compound  space group  functional  remark  ΔH_mix relative to Zr2SSe2Te (Pm) and Hf2SSe2Te (Pm) [meV atom⁻¹]
Hf1 S1 Se2 Te1 Zr1  P1  PET-OMat-S (machine-learned potential)  doubtful: it includes the strain energy of another functional's geometry  -0.089